Sc2SeTe2, 2D sheet / DFT (LDA) (remark: doubtful) / ionization potential: 5.4 eV
chromium thiophosphate, 2D sheet, biaxial strain ε∥ = -1% / DFT-PBE / ionization potential: 5.7 eV
WSSe, sheet / DFT-PBE (remark: doubtful) / ionization potential: 5.0 eV
Ga2SbAsSe3Te3, sheet / DFT-PBEsol (remark: doubtful) / ionization potential: 5.3 eV
GeGaSbTe4, sheet / DFT-r2SCAN (remark: doubtful) / ionization potential: 5.2 eV
MgCdCl4, sheet / DFT-PBE / ionization potential: 8.0 eV
zinc gallium selenide, 2D sheet / DFT-HSE06 / ionization potential: 5.3 eV
PbO, sheet / rVV10 / ionization potential: 4.9 eV
molybdenum disulfide, 2D sheet, biaxial strain ε∥ = +2.4% / DFT-r2SCAN / ionization potential: 5.9 eV
Sc2Se2Te, 2D sheet, biaxial strain ε∥ = -1.5% / BLYP (remark: doubtful) / ionization potential: 5.2 eV
zirconium disulfide, 2D sheet, uniaxial Δa/a0 = +1%, with a the shortest lattice vector / DFT-r2SCAN / ionization potential: 6.8 eV
Sb3InSe2Te4, 2D sheet, -0.75% in-plane uniaxial strain perpendicular to the shortest lattice vector / DFT (LDA) (remark: doubtful) / ionization potential: 5.2 eV
titanium disulfide, 2D sheet, in the TiSe2 lattice / DFT-PBEsol / ionization potential: 6.1 eV
CdPb3O4, 2D sheet, biaxial strain ε∥ = +2.4% / HSE06@PBE (remark: doubtful) / ionization potential: 5.1 eV
PbBi2Se4, sheet / DFT-PBE / ionization potential: 6.0 eV
ordered WSe1.5Te0.5, 2D sheet, biaxial strain ε∥ = +2% / r²SCAN+rVV10 (remark: doubtful) / ionization potential: 5.5 eV
BiInSb4Te9, sheet, -0.8% biaxial strain in its plane / DFT-PBE (remark: doubtful) / ionization potential: 4.7 eV
PbIn2Te4, 2D sheet / DFT-HSE06 / ionization potential: 5.5 eV
PtSSe, 2D sheet / DFT-PBEsol (remark: doubtful) / ionization potential: 6.3 eV
vanadyl molybdate, 2D sheet, uniaxially strained in-plane by +2%, normal to a shortest lattice vector, remaining dimensions unchanged / DFT-r2SCAN / ionization potential: 6.1 eV
ordered Hf0.5Zr0.5Se2, 2D sheet, biaxial strain ε∥ = +0.8% / DFT-PBE / ionization potential: 5.7 eV
HfPtS4, 2D sheet / DFT-PBE / ionization potential: 6.1 eV
HfTiS2Se2, 2D sheet, uniaxial Δa/a0 = +2.4%, with a the shortest lattice vector / DFT-PBE / ionization potential: 5.5 eV
Sb2Te3, sheet, +6% biaxial strain in its plane / DFT-PBEsol / ionization potential: 5.3 eV